First-principles data

GaAl2Sb3 [#156], at 3 GPa | DFT (PBEsol) (remark: without LO-TO splitting) | highest zone-center phonon 341 cm⁻¹
InGa2Al3P6 [#157] | DFT (r2SCAN) (remark: without LO-TO splitting) | highest zone-center phonon 426 cm⁻¹
Hg3S2Se [#119] | DFT-LDA | bulk modulus 64 GPa
Cd2BiTaO6 [#148], -2% biaxial strain in the (0001) plane | DFT (PBE) (remark: doubtful) | hole mass (harmonic mean over directions) 0.679 m_e | energy relative to the unstrained cell 10.33 meV/atom
GaAl2PAs2 [P3m1] | DFT (PBEsol) | calculated smallest direct gap 1.185 eV
Pb2MnO3F [#129] | PBE+U | volume 15 Å³ per atom
Ru3Pt [#221] | DFT (PBEsol) | density 15.09 g/cm³ | mean distance to the nearest neighbour 2.686 Å | lattice constant a 3.799 Å | mean distance from the Ru site to its 12 nearest neighbours 2.686 Å
ordered Mg0.75Zn0.25O [#166] | rigid-ion Morse (force field) | elastic Debye temperature 754.4 K
LiMnSeTe [#8], -3% uniaxial strain along [100] | DFT (PBEsol) | magnetic moment 0.0 μB per atom
WSSe [#164] | DFT-LDA (remark: doubtful: it includes the strain energy of another functional's geometry) | energy relative to the P-6m2 order -2.248 meV/atom
Rb2MnSe2 [#72], +3.6% shear strain between [010] and [100] | DFT-LDA | magnetic moment 1.0 μB per atom
Li4CoF7 [#216], +0.75% biaxial strain in the (001) plane | DFT (PBE) | volume 12 Å³ per atom
V3NbS4Se4 [#187] | DFT (PBE) (remark: doubtful: it includes the strain energy of another functional's geometry) | formation energy -0.9 eV per atom
211 MAX phase vanadium aluminum carbide | DFT (PBE) | volume 12 Å³ per atom
BaCo3Mn4O12 [#204] | PBE+U | lattice constant a 7.520 Å
indium(III) nitride [#216] | DFT (PBEsol) | bulk modulus 135 GPa; vs measured: InN (wurtzite, P63mc): bulk modulus = 140 GPa (X-ray)
Sr4Ni6WO16 [#42] | PBE+U | largest spin moment on one atom 2.040 μB
Y2ScGaN4 [R-3m] | vdW-DF-cx | calculated smallest direct gap 1.421 eV
bismuth(III) telluride, two-dimensional (2D) nanosheet, -1% biaxial strain in its plane | PW91 (remark: without LO-TO splitting) | highest zone-center phonon 150 cm⁻¹
Ta3SbO10 [Pm] | PET-OMAD-S+D3(BJ) (machine-learned potential) | volume 14 Å³ per atom
Cs2SnF6 [Fm-3m] | DFT (r2SCAN) (remark: without LO-TO splitting) | highest zone-center phonon 559 cm⁻¹
MnSiSb2 [P3m1], -1.5% biaxial strain in the (0001) plane | DFT (r2SCAN) | density of states within about 0.2 eV of the Fermi level 0.373 states/eV per atom | mean Fermi velocity 5.127 10⁵ m/s | spin polarisation near the Fermi level -32.12 % | largest spin moment on one atom 3.732 μB
TaNbCN [#25], +2.4% biaxial strain in the (010) plane | DFT (PBEsol) | density of states within about 0.2 eV of the Fermi level 0.548 states/eV per atom | mean Fermi velocity 3.655 10⁵ m/s | energy relative to the unstrained cell 27.62 meV/atom | mean in-plane stress, positive in tension 16.04 GPa
Ni3Sn4 [#12], +1.6% biaxial strain in the (010) plane, other dimensions held | DFT (PBEsol) | mean distance to the nearest neighbour 2.592 Å | shortest distance from Ni to its first shell of neighbours 2.547 Å | longest distance from Ni to its first shell of neighbours 2.779 Å